Simulation summary

r2SCAN+rVV10 run on Co3PdNi (Cmcm), (001) surface, 8.1 Å film finished: electronic density of states near the Fermi level (within about 0.2 eV) = 0.840 states/eV per atom, spin polarisation near the Fermi level = -65.97 %, highest spin moment of any atom = 2.137 μ_B